DFT results

1. AuGa8Sb (space group C222): r2SCAN formation energy from the elements 0.02 eV per atom
2. TiSnS2Se2 (space group P3m1): PBE+D3(BJ) mean atomic volume 21.9 Å^3/atom
3. RbPbI2Br (space group Pmmm), at 6 GPa: optB88-vdW mean atomic volume 35.9 Å^3/atom
4. ZnS (space group P6_3/mmc, hexagonal), initial structure: P63/mmc: PBE+D3(BJ) a-axis lattice constant 3.873 Å, cell length c 20.26 Å, density ρ 3.687 g/cm3, average nearest-neighbor distance ⟨dNN⟩ 2.248 Å, closest interatomic contact involving zinc 2.236 Å; vs expt.: ZnS (wurtzite, P63mc): density = 4 g/cm³ (293 to 298 K)
5. HfTi3C3N (space group R3m, rhombohedral), -1% isotropic strain within the (0001) plane: PBEsol D(E) averaged from about 0.2 eV below to about 0.2 eV above EF 0.181 states/eV per atom, strain energy 4.014 meV/atom, ⟨σ∥⟩ (tension positive) -6.155 GPa
6. InS, atomically thin sheet: optB88-vdW calculated smallest direct gap 1.726 eV
7. BaSnO2S (space group P4/mmm, tetragonal), under 10 GPa pressure: PBE volume change -8.947 %
8. rutile TiO2 (space group P4_2/mnm, tetragonal): LDA (remark: doubtful: it includes the strain energy of another functional's geometry) formation energy from the elements -3.42 eV per atom; vs expt.: formation enthalpy = -945 kJ/mol (rutile, 298.15 K)